DFT results

Al incorporated on the Mg sublattice in orthorhombic Mg3Nb2O8 in No. 64 (Wyck. 8e, frac. coords [0.25, 0.13, 0.25]) was studied in r2SCAN with HSE06 band edges (remark: further charges may be stable), where its number of singly occupied orbitals in the +1 charge state equals 0.00, its number of singly occupied orbitals in the 0 charge state equals 1 and its number of singly occupied orbitals in the -1 charge state equals 0.00.
O vacancy in ZnMoTeO6 in P21212 (site 4c at 0.15 0.28 0.57, in the growth that favours it most) was studied in r2SCAN+rVV10 with HSE06 band edges, where its defect formation energy E^f for a mid-gap Fermi level equals 0.99 eV.